AuCaZn3(110) surface (Cmcm), slab thickness = 5.1 Å by DFT (PBEsol) → E_surf 0.84 J/m^2